Calculated properties

At the r2SCAN+rVV10 on rev-vdW-DF2 geometries level, an ordered monolayer of the carboxylic acid C12H25NO2 (R-COOH → RCOO* + ½ H2, R = 11-aminoundecyl) on pristine Rh(111) (4.02 molecules per nm², 1 per cell) (remark: not checked against measurements) shows a grafting energy per molecule from the vapour onto the ungrafted surface (favourable when negative) of -2.04 eV and a work function Φ of the uncoated substrate of 5.24 eV.
At the optB88-vdW on rev-vdW-DF2 geometries level, an ordered monolayer of the alcohol C10H5F17O (R-OH → RO* + H*, R = 1H,1H,2H,2H-perfluorodecyl, H* on a surface anion) on bare SnO₂(110) in the rutile structure (1.86 molecules per nm², 2 per cell) (remark: not checked against measurements; sensitive to the slab's thickness) shows a grafting energy per molecule from the vapour onto the ungrafted surface (favourable when negative) of -3.06 eV.